DFT results

crystal  space group  theory  mean distance from the Ni site to its 4 nearest neighbours [Å]
Cu2NiS3SiTe  Cm  r²SCAN  2.359